Simulation summary

We ran DFT (LDA) on a nanosheet of stibnite-type Bi2S3 (2 layers) and found that its me* is 0.24 m₀.

When MoRu2Al (Fm-3m) is calculated with DFT-PBEsol, the V/N is 14 Å^3/atom.

We ran DFT-PBEsol on a neutral fluorine monovacancy in matlockite-type BaFI (No. 129) (24-atom cell) and found that its net spin magnetisation per cell is 1 μ_B and its maximum site-projected spin moment is 0.026 μ_B.

We ran DFT-PBEsol on a neutral molybdenum monovacancy in a sheet of MoSe4W (36-atom cell) and found that its ionisation energy is 4.9 eV.

When a neutral Ti vacancy in FeB-type TiSi (Pnma) (32-atom cell, Si-rich) is calculated with SevenNet-0 (machine-learned potential), the ΔEf is 1.0 eV.

We ran DFT-PBE on an oxygen-for-nitrogen substitution in CNTa2 (No. 51) (1 in 8) (remark: doubtful: it includes the strain energy of another functional's geometry) and found that its energy of substitution is -1.2 eV.

We ran DFT (LDA) on Au4O3S3 (C2) and found that its V/N is 16 Å^3/atom.

We ran DFT-PBEsol on a neutral sulfur monovacancy (4-fold site) in Nb4S8V (No. 194) (26-atom cell) and found that its mean outward relaxation of the nearest neighbours around the defect is 0.004 Å and its maximum host-atom displacement Δr_max is 0.054 Å.